DFT results

a free-standing (001) film of 6 cation layers cut from monoclinic (P21/c) ZrO2 (2×1 cell, bare, doped with 1 Mg for Zr and 1 O vacancy per 54 Å² cell, dopants in the outermost cation layer) was studied in r²SCAN+rVV10 (remark: this method missed its lab check; the doped film is only metastable with the dopants in the middle), where its Mg segregation energy relative to the central layer of the film, negative for favorable segregation equals -1.428 eV per Mg. a free-standing (-111) film of 6 cation layers cut from monoclinic (P21/c) Hf0.5Zr0.5O2 (Hf and Zr in alternate planes, bare, doped with 1 Mg for Hf and 1 O vacancy per 44 Å² cell, dopants in the outermost cation layer) was studied in r²SCAN+rVV10 (remark: this method missed its lab check), where its Mg segregation energy relative to the central layer of the film, negative for favorable segregation equals -1.786 eV per Mg.